[PBE0-D3(BJ)/SMD//B3LYP-D4 with no outer waters] the aqueous conversion of [YF4(H2O)3]⁻ (distorted capped trigonal prismatic, singlet) to [YF4(H2O)]⁻ (trigonal bipyramidal, singlet), balanced by liquid water (remark: not checked against measurements): standard Gibbs energy change at 25 °C = -16.4 kJ mol⁻¹
[LC-ωPBE-D3(BJ)/SMD//B3LYP-D4 with no outer waters] the aqueous conversion of [CoF(OH)(H2O)4] (octahedral, quartet) to [CoF(OH)(H2O)2] (tetrahedral, quartet), balanced by liquid water (remark: not checked against measurements): standard Gibbs energy change at 25 °C = -17.0 kJ mol⁻¹
[r²SCAN-D4/SMD//B3LYP-D4 with no outer waters] aqueous conversion of [Cu(C2F3O2)(H2O)5]⁺ (octahedral, doublet, ligand bound by 1 carboxyl O) to [Cu(C2F3O2)(H2O)3]⁺ (square planar, doublet, ligand bound by 1 carboxyl O), balanced by liquid water; ligand, in any protonation state: trifluoroacetate (remark: not checked against measurements): standard Gibbs energy change at 25 °C = 21.2 kJ mol⁻¹
[ωB97M-V/SMD//B3LYP-D4 with no outer waters] the aqueous conversion of [TiO(C2H3O2)2(H2O)2] (distorted pentagonal bipyramidal, singlet, ligand bound by 4 carboxyl O) to [Ti(C2H3O2)2(OH)2] (octahedral, singlet, ligand bound by 4 carboxyl O), balanced by liquid water; ligand, in any protonation state: acetate (remark: not checked against measurements): standard Gibbs energy change at 25 °C = 5.7 kJ mol⁻¹